Simulation summary

BiMg2O6P (010) (#63), terminated by 2 O, with P beneath; r2SCAN; outward shift δz of outer O atoms with respect to mid-slab -0.40 Å
Sr3SbBO3 (P63/mmc), Sr vacancy, site 2b at 0 0 0.25; r2SCAN with HSE06 band edges (remark: further charges may be stable); double acceptor level (2-/-) above Ev 0.82 eV; double acceptor level (2-/-) below Ec 2.11 eV
EuGeLi2S4 (110) (#121), terminated by a half layer of Li, with S beneath, from the bulk band edges; HSE06; E_vac − E_VBM 4.87 eV
rosiaite-type CaO6Sb2, Fe on the Sb site; r2SCAN with HSE06 band edges (remark: further charges may be stable); donor level (0/+) above Ev 0.79 eV; donor level (0/+) below Ec 3.99 eV; acceptor level (-/0) above Ev 2.97 eV; acceptor level (-/0) below Ec 1.81 eV; double acceptor level (2-/-) above Ev 3.65 eV; double acceptor level (2-/-) below Ec 1.13 eV
PdPt3Cu2 (P-3m1), (10-10) surface, ending in PtCu over PdPt; r2SCAN; mean of the two principal surface stresses (tension positive) 1.6 N/m
Ga0.938Fe0.062As (F-43m), random alloy; r2SCAN; mixing enthalpy ΔH_mix 5.6 meV atom⁻¹; mixing enthalpy interaction parameter 0.192 eV per shared site; net spin magnetic moment per atom 0.00 μB/atom; volumetric mass density 5.26 g/cm^3; relative volume deviation from Vegard's law 0.3 %
LaIr2B2 (Fddd), (010) surface, ending in B over LaIr2; r2SCAN; surface energy per unit area 1.61 J/m²
alpha-quartz O2Si, S–F defect pair (S_O–F_i); PBE0 (remark: S_O–F_i(+3) can rearrange into a lower defect; S_O–F_i(+3) may not be converged; the host may rearrange around S_O–F_i(+3)); transition level (+/3+) above Ev 0.52 eV
wurtzite CdTe (#186), Tb on the Cd site; r2SCAN+rVV10 with HSE06 band edges (remark: 4f levels left out); donor level (0/+) above Ev 1.60 eV; donor level (0/+) below Ec 0.02 eV
KP3Si2 (#15), vacant Si site, 4e site, x = 0, y = 0.06, z = 0.25, in the growth limit that most favours the defect; r2SCAN with HSE06 band edges (remark: further charges may be stable); formation energy E_f of the defect with charge +2 for a Fermi level at the top of the valence band 0.98 eV; formation energy E_f of the defect with charge 0 for a Fermi level at the top of the valence band 1.66 eV; formation energy E_f of the defect with charge -1 for a Fermi level at the top of the valence band 3.54 eV; formation energy E_f of the defect with charge -2 for a Fermi level at the top of the valence band 4.94 eV
CdS (P63mc), (10-10) surface, ending in CdS over CdS; r2SCAN+rVV10; outward shift δz of outer S atoms with respect to mid-slab 0.25 Å
CsO2Sb (010) (#15), Cs-terminated, with Sb beneath, from the bulk band edges; HSE06; E_vac − E_VBM 4.05 eV
Ba2CaH6O16P4 (010) (#14), H-terminated, with O, O, PO and H beneath; r2SCAN; surface energy per unit area 0.47 J/m²
langasite-type Ga5La3O14Sn, Mg on the Ga site, Wyckoff 3f, x = 0.76, y = 0, z = 0.5; r2SCAN with HSE06 band edges (remark: By its imaginary polar vibration the perfect crystal would distort at 0 K, and these numbers are for the undistorted form); zero-phonon line for electron capture in charge state 0 4.06 eV; lattice relaxation energy for electron capture by the 0 charge state 1.10 eV; avg. phonon energy (e⁻ capture at q = 0) 51 meV; lower bound on the Huang–Rhys factor S for electron capture in charge state 0 21.4; configuration-coordinate crossing-point barrier for electron capture by the 0 charge state 2.00 eV; luminescence band maximum for radiative capture of an electron by the defect with charge 0 2.97 eV
Cu3PSe3S (Cm), (001) surface, ending in half a plane of Cu over 2 Se, from the bulk band edges; HSE06; electron affinity 3.76 eV
zinc-blende AsB, migration of the vanadium interstitial, q=0, unpaired electrons: 1; RPA+ on HSE06's orbitals (remark: If the spin changes on the way, to 3 unpaired electrons, the barrier in r2SCAN could be as low as 2.75 eV; If the spin changes on the way, to 3 unpaired electrons, the barrier in HSE06 could be as low as 2.60 eV; this method missed its lab check); barrier to long-range migration in 3D 3.29 eV
CuRh2S3Se (#227), randomly substituted solid solution; r2SCAN; average Cu–S nearest-neighbor distance 2.28 Å; average Cu–Se nearest-neighbor distance 2.39 Å; average Rh–S nearest-neighbor distance 2.38 Å; average Rh–Se nearest-neighbor distance 2.47 Å
Ni3C (R-3c), neutral C vacancy, C-rich; r2SCAN; unrelaxed defect formation energy 0.42 eV; change in net magnetic moment 0.0 μB
O9Ru3Sr (021) (#11), terminated by a half layer of O, with O, O, Ru2O, 3 O, O, SrO, 2 Ru, SrO, O, 3 O, Ru2O, O, O, 2 O and O beneath; r2SCAN; surface energy per unit area 0.71 J/m²
O20Sn7Ti3 (#65), O self-interstitial, in the growth environment that most promotes this defect; r2SCAN with HSE06 band edges (remark: further charges may be stable); formation energy E_f of the defect with charge 0 for a Fermi level at the top of the valence band 3.42 eV; formation energy E_f of the defect with charge -1 for a Fermi level at the top of the valence band 6.42 eV; formation energy E_f of the defect with charge -2 for a Fermi level at the top of the valence band 8.50 eV
Al3As5Ba3 (#167), As antisite on the Al site, Wyckoff position 36f (0.03, 0.48, 0.05); r2SCAN+rVV10 with HSE06 band edges; N_unpaired (q = +2) 0.00; N_unpaired (q = +1) 1; N_unpaired (q = 0) 0.00; N_unpaired (q = -1) 1; N_unpaired (q = -2) 0.00
corundum Al2O3, migration of the H interstitial, q=+1; HSE06 (remark: this method missed its lab check); barrier to long-range migration in 3D 0.87 eV
BaO3Ti (#20), F on the O site, Wyckoff site 4b, x = 0, y = 0.52, z = 0.25, growth conditions minimizing the defect formation energy; r2SCAN with HSE06 band edges (remark: further charges may be stable); defect formation enthalpy with the Fermi energy at midgap -1.79 eV
Ge2O6Zr (#15), vacant O site, Wyckoff position 8f (0.13, 0.49, 0.95); r2SCAN with HSE06 band edges; ZPL for capture of a valence-band hole (initial charge state -1) 4.92 eV; lattice relaxation energy for hole capture by the -1 charge state 1.33 eV; mean phonon energy Eph for capture of a hole by the -1 charge state 61 meV; classical hole capture barrier from the configuration coordinate diagram (initial charge -1) 2.44 eV; photoluminescence peak energy for radiative recombination of a valence-band hole with the defect in charge state -1 3.60 eV; photoluminescence linewidth at 300 K for recombination of a valence-band hole with the defect in charge state -1 0.74 eV
ordered CaMg0.5Zn2.5 (#63), neutral vacant Zn site, Zn-rich chemical potential, lattice site 4c, frac. coords. [0, 0.39, 0.25]; r2SCAN (remark: ends as Mg on Zn's site beside a vacancy of Mg); unrelaxed defect formation energy 1.21 eV
FOY (#62), Y self-interstitial, in the growth environment that most promotes this defect; r2SCAN with HSE06 band edges; defect formation enthalpy with the Fermi energy at midgap 1.78 eV
Ba2PtSr (011) (#52), terminated by a half layer of Sr, with Ba beneath; r2SCAN; work function 2.40 eV
C10H18N2O7 (Pc), (010) surface, ending in half a plane of H over HO (out of CHO), H (out of CH), CH, CH (out of CH2), C (out of CH3), H, O, C (out of CON), ON (out of CON), 3 H (out of CH3), H (out of CH2), C (out of CH), C (out of CHO), H, half a plane of H and H, from the bulk band edges; r2SCAN+rVV10; E_vac − E_VBM 6.73 eV
ordered AgIn0.5Ga0.5O2 (#164), Ga antisite on the In site, Δμ from equilibrium with the host's decomposition products; r2SCAN with HSE06 band edges (remark: Its formation energy is below zero at every Fermi level, so either the crystal takes up this defect in bulk, or a competing phase that would limit it isn't listed); formation energy E_f of the defect with charge 0 for a Fermi level at the top of the valence band -0.41 eV
CaAl2Si2-type As2BaCd2, In on the Cd site; r2SCAN+rVV10 with HSE06 band edges; donor level (0/+) above Ev 0.98 eV; donor level (0/+) below Ec 0.01 eV
β-Ga2O3 (C2/m), S on O's site next to Si on Ga's site; PBE0 (remark: S_O–Si_Ga(+5) has rearranged away from the named sites; S_O–Si_Ga(+5) may not be converged; the host may rearrange around S_O–Si_Ga(+5)); transition level (3+/5+) above Ev 1.37 eV
Ca2INaO6 (#14), F on the O site, 4e (0.26, 0.73, 0.43); HSE06; donor level (0/+) above Ev 3.11 eV; donor level (0/+) below Ec 1.78 eV; acceptor level (-/0) above Ev 3.35 eV; acceptor level (-/0) below Ec 1.54 eV